Compound, Space group, Method, Magnetic moment per atom [μ_B/atom]
KTa3O5F6, P-6, r²SCAN, 0.00
BaAgPS4, I-4, r²SCAN, 0.00